Calculated properties

We ran rVV10 on NbCoTe2 in P3m1 and found that its calculated lowest direct band-gap energy E_dir is 0.635 eV.